Simulation summary

- freestanding (010)-oriented monoclinic ZrO2 (P21/c) thin film with a thickness of 6 cation layers, H2O uptake: 2 per 27 Å² per face: r2SCAN+rVV10 (remark: not checked against measurements) mean bond length of O bound to 3 cations (at the surface) 2.12 Å, mean Bader charge of O bound to 3 cations (at the surface) -1.31 e, mean bond length of OH bound to 1 cation (at the surface) 2.12 Å, mean Bader charge of OH bound to 1 cation (at the surface) -0.70 e, mean bond length of OH bound to 2 cations (at the surface) 2.15 Å, mean Bader charge of OH bound to 2 cations (at the surface) -0.68 e